When MnFe3 intermetallic (P4/mmm) is calculated with DFT (PBE), the density of states within about 0.2 eV of the Fermi energy is 0.978 states/eV per atom, the average electron speed at the Fermi level is 2.520 10⁵ m/s, the spin polarisation of the electronic states near the Fermi level is 43.23 % and the largest local spin magnetic moment μ_spin is 2.394 Bohr magnetons.

When ScVNi2 intermetallic (P4/mmm) is calculated with DFT-LDA, the density of states within about 0.2 eV of the Fermi energy is 1.276 states/eV per atom and the average electron speed at the Fermi level is 2.340 10⁵ m/s.

We ran rSCAN on an atomically thin sheet of niobium(IV) oxide and found that its density of states within about 0.2 eV of the Fermi energy is 0.724 states/eV per atom.

We ran DFT (PBEsol) on LiAg2Cd intermetallic (Fm-3m) and found that its density of states within about 0.2 eV of the Fermi energy is 0.291 states/eV per atom and its average electron speed at the Fermi level is 12.11 10⁵ m/s.

When Ti2CN (P4/mmm) (+0.5% biaxial strain in the (100) plane) is calculated with LAK, the density of states within about 0.2 eV of the Fermi energy is 0.301 states/eV per atom and the average electron speed at the Fermi level is 6.367 10⁵ m/s.

We ran DFT (PBE) on Cu3AsSe4 (I-42m) and found that its density of states within about 0.2 eV of the Fermi energy is 0.348 states/eV per atom.

We ran DFT (r2SCAN) on Sr2Pd2In intermetallic (C2/c) (+1.5% biaxial strain in the (100) plane) and found that its density of states within about 0.2 eV of the Fermi energy is 0.388 states/eV per atom, its elastic strain energy is 2.837 meV/atom and its mean in-plane stress (negative in compression) is 1.190 GPa.

When FeCoPdNi intermetallic (Pmmm) (-3% uniaxial strain along [100], other dimensions held) is calculated with DFT (PBEsol), the density of states within about 0.2 eV of the Fermi energy is 0.673 states/eV per atom, the spin polarisation of the electronic states near the Fermi level is -56.91 %, the largest local spin magnetic moment μ_spin is 2.794 Bohr magnetons and the σ_uniaxial (tensile > 0) is -9.087 GPa.

We ran DFT (PBEsol) on Cd2Zn2S3Te (Pmmm) and found that its density of states within about 0.2 eV of the Fermi energy is 0.175 states/eV per atom.

We ran WC on Mn4N (Pm-3m) (remark: doubtful) and found that its density of states within about 0.2 eV of the Fermi energy is 0.949 states/eV per atom, its spin polarisation of the electronic states near the Fermi level is 59.86 % and its largest local spin magnetic moment μ_spin is 3.002 Bohr magnetons. In experiments on it, the ordered moment is 3.9 μB (for Mn, corner Mn site).

When KCo2As2 (I4/mmm) is calculated with DFT (r2SCAN), the density of states within about 0.2 eV of the Fermi energy is 0.428 states/eV per atom.

We ran DFT (PBEsol) on Pt5SbPb (P4/mmm) and found that its density of states within about 0.2 eV of the Fermi energy is 0.693 states/eV per atom.

When In3GaSbBi3 (Pmm2) is calculated with DFT-LDA (remark: doubtful), the density of states within about 0.2 eV of the Fermi energy is 0.301 states/eV per atom.

When titanium tin selenide (TiSnSe4) (P-3m1) is calculated with rev-vdW-DF2 (remark: doubtful), the density of states within about 0.2 eV of the Fermi energy is 0.206 states/eV per atom.

When AuYH4 (Cmmm) is calculated with rev-vdW-DF2, the density of states within about 0.2 eV of the Fermi energy is 0.082 states/eV per atom.

We ran DFT (r2SCAN) on indium lead telluride (InPbTe) (R-3m) (at 1.5 GPa) and found that its density of states within about 0.2 eV of the Fermi energy is 0.180 states/eV per atom.

We ran DFT (r2SCAN) on hcp thulium and found that its density of states within about 0.2 eV of the Fermi energy is 2.192 states/eV per atom, its average electron speed at the Fermi level is 1.141 10⁵ m/s, its spin polarisation of the electronic states near the Fermi level is -73.87 % and its largest local spin magnetic moment μ_spin is 1.383 Bohr magnetons. Measurements on Tm (P63/mmc) find an ordered moment of 7 μB (hexagonal, for Tm, neutron diffraction).

When NdOCl (P4/nmm) (+0.5% uniaxial strain along [100]) is calculated with DFT (PBEsol), the density of states within about 0.2 eV of the Fermi energy is 1.915 states/eV per atom, the spin polarisation of the electronic states near the Fermi level is 100 %, the largest local spin magnetic moment μ_spin is 2.857 Bohr magnetons, the elastic strain energy is 0.151 meV/atom and the σ_uniaxial (tensile > 0) is 0.589 GPa.

When Nb2CAl (R-3m) is calculated with DFT (PBE), the density of states within about 0.2 eV of the Fermi energy is 0.558 states/eV per atom and the average electron speed at the Fermi level is 4.075 10⁵ m/s.

We ran DFT (PBEsol) on ZnSnAsSb (R3m) (+2% uniaxial strain along [1-100]) (remark: doubtful) and found that its density of states within about 0.2 eV of the Fermi energy is 0.054 states/eV per atom.

We ran DFT (PBEsol) on SrTiNi2Bi2 (R3m) (+1.6% biaxial strain in the (0001) plane, other dimensions held) (remark: doubtful) and found that its density of states within about 0.2 eV of the Fermi energy is 0.248 states/eV per atom.

When Ti3Al5 intermetallic (Pmmm) (-1% uniaxial strain along [100]) is calculated with DFT (r2SCAN), the density of states within about 0.2 eV of the Fermi energy is 0.517 states/eV per atom.

When TaAg3 (Pm-3m) is calculated with DFT (PBE), the density of states within about 0.2 eV of the Fermi energy is 1.857 states/eV per atom, the average electron speed at the Fermi level is 2.151 10⁵ m/s, the C11 is 122.2 GPa, the C12 is 121.9 GPa and the C44 is 47.95 GPa.

When β′-TaRu (at 3 GPa) is calculated with LAK, the density of states within about 0.2 eV of the Fermi energy is 0.881 states/eV per atom and the average electron speed at the Fermi level is 5.094 10⁵ m/s.

When WMoCo3Ru3 intermetallic (P-6m2) (at 5 GPa) is calculated with DFT (PBE), the density of states within about 0.2 eV of the Fermi energy is 0.794 states/eV per atom.

When an atomically thin sheet of palladium titanium molybdenum selenide (PdTiMoSe6) (-2.4% biaxial strain in its plane) is calculated with vdW-DF-cx (remark: doubtful), the density of states within about 0.2 eV of the Fermi energy is 0.175 states/eV per atom.

When molybdenum niobium nitride (MoNbN2) (P-6m2) is calculated with PW91, the density of states within about 0.2 eV of the Fermi energy is 0.452 states/eV per atom and the average electron speed at the Fermi level is 3.963 10⁵ m/s.

When PtAgCu2 intermetallic (R-3m) is calculated with vdW-DF-C09, the density of states within about 0.2 eV of the Fermi energy is 0.368 states/eV per atom.

We ran DFT (PBE) on Pb3C2Ge (P3m1) and found that its density of states within about 0.2 eV of the Fermi energy is 0.218 states/eV per atom.

We ran DFT (PBEsol) on sodium nickel dioxide (P21/c) (+1% biaxial strain in the (001) plane) (remark: doubtful) and found that its density of states within about 0.2 eV of the Fermi energy is 0.204 states/eV per atom and its spin polarisation of the electronic states near the Fermi level is 94.90 %.

We ran DFT (r2SCAN) on TaTiCSn (Pmm2) (at 10 GPa) and found that its density of states within about 0.2 eV of the Fermi energy is 0.489 states/eV per atom and its average electron speed at the Fermi level is 3.860 10⁵ m/s.

We ran DFT (PBE) on tantalum molybdenum carbide (TaMoC2) (P4/mmm) (-2% uniaxial strain along [110]) and found that its density of states within about 0.2 eV of the Fermi energy is 0.474 states/eV per atom, its elastic strain energy is 9.337 meV/atom and its σ_uniaxial (tensile > 0) is -14.28 GPa.